Calculated properties

formula; space group; case; theory; remark; change in the fault energy per 1% of sites (estimated for a dilute random solution) [mJ/m²]
iridium (Ir); Fm3̄m, No. 225; V substituting for Ir at the (111) coherent twin boundary; DFT (r2SCAN); "this method missed its lab check; the reference site may not be converged"; -9.9
ruthenium (Ru); P6₃/mmc, No. 194; substitutional Ti solute on the Ru site at the (0001) growth fault (I1); DFT (r2SCAN); this method missed its lab check; -8.7
rhodium (Rh); Fm3̄m, No. 225; Co_Rh at the ISF on the (111) plane; DFT (r2SCAN); "this method missed its lab check; this method probably overstates the magnetism"; -8.8
aluminum (Al); Fm3̄m, No. 225; Mn_Al at the ISF on the (111) plane; DFT (r2SCAN); "this method missed its lab check; the reference site may not be converged"; 1.5
Cu; Fm-3m; Hf on Cu's site at the intrinsic stacking fault on (111); DFT (r2SCAN); this method missed its lab check; -3.5
silver (Ag); Fm3̄m, No. 225; Pd_Ag at the ISF on the (111) plane; r2SCAN (VASP); this method missed its lab check; 1.0
zirconium (Zr); P6₃/mmc, No. 194; substitutional Ag solute on the Zr site at the (0001) deformation fault (I2); DFT (r2SCAN); this method missed its lab check; -9.1